DFT (r2SCAN) gives an O atom (bonded to 1 In and 2 Ga; 2.86 Å from the defect) at an O vacancy holding one H (charge -1; as H on metal; the missing O was bonded to 1 Ga and 2 Zn; nearest metals Ga at 1.8 Å, Zn at 2.1 Å, Zn at 2.6 Å, In at 2.9 Å and Ga at 3.1 Å) in low-density a-InGaZnO4 model with ρ = 5.53 g·cm⁻³ (remark: not checked against measurements; a learned potential made the glass; the structure isn't a minimum in HSE06; it may ionize in a larger cell; metals trap two of the electrons, and in HSE06 such forms are almost never as stable as charge +1; includes a lasting rearrangement of the glass; without the cell's charged background, about 0.2 eV higher per unit of positive charge; with the core hole its sign may differ) an initial-state O 1s core-level shift (CLS) from the mean O binding energy in the defect-free film of 0.17 eV and an initial-state O 1s core-level binding energy shift relative to the same atom in the defect-free structure of 0.25 eV.